DFT results

When antiperovskite Mg$_{3}$NAs is calculated with DFT (PBEsol), the formation energy per atom is -0.8 eV atom⁻¹.
We ran AM05 on BaCaZn$_{2}$Sn$_{2}$ (space group #164) (remark: doubtful: it relaxed to a cell whose proportions differ from the given one's by over 8%) and found that its density of states N(E) averaged over approximately E$_{F}$ ± 0.2 eV is 0.220 states/eV per atom.
When AuGeAs$_{2}$ (space group #12) (biaxially strained by +3% in the (100) plane, cell otherwise fixed) is calculated with hybrid DFT (HSE06), the density of states N(E) averaged over approximately E$_{F}$ ± 0.2 eV is 0.251 states/eV per atom, the average Fermi velocity is 10.13 10⁵ m/s, the strain energy is 16.94 meV atom⁻¹ and the average in-plane stress (tensile positive) is 4.187 GPa.
When Pt$_{3}$Rh (space group #221) is calculated with DFT (r2SCAN), the unit-cell parameter a is 3.906 angstrom, the calculated density is 19.18 g/cm^3, the mean NN distance is 2.762 angstrom and the average distance from Pt to its 12 nearest neighbors is 2.762 angstrom.
When Y$_{2}$IrIn (space group #123) is calculated with hybrid DFT (HSE06), the density of states N(E) averaged over approximately E$_{F}$ ± 0.2 eV is 0.609 states/eV per atom.
We ran hybrid DFT (HSE06) on ScAlTa$_{2}$O$_{8}$ (space group #44) and found that its formation energy per atom is -3.1 eV atom⁻¹.
We ran PET-OMat-S (machine-learned potential) on SrPtCuZn (space group #160) and found that its C$_{44}$ is 12.30 GPa, its Poisson's ratio from the Hill-averaged bulk and shear moduli is 0.306, its longitudinal sound speed in the polycrystalline material is 3.269 km s⁻¹, its transverse elastic wave velocity in the polycrystal is 1.727 km s⁻¹ and its Debye temperature derived from elastic moduli is 204.7 K.
We ran SevenNet-l3i5 (machine-learned potential) on hexagonal InFeO$_{3}$ (at 3 gigapascals) (remark: not the ground state; without LO-TO splitting) and found that its top zone-centre optical mode is 600 cm⁻¹.